Computed values

compound & system & functional & shortest bond from adsorbate Rh to surface Rh [Å] & shortest bond from adsorbate C to surface Rh [Å] & shortest bond from adsorbate O to surface Rh [Å] & longest Rh-C bond length within the adsorbate [Å] & longest C-C bond length within the adsorbate [Å] & longest Rh-O bond length within the adsorbate [Å] \\
\hline
Rh(C2H4)2(acac) adsorbed on Rh(211) precovered with 11.2 B per nm² & 1.78 nm² cell, acac: acetylacetonate & rev-vdW-DF2 & 2.88 & 2.16 & 2.10 & 2.14 & 1.52 & 2.10 \\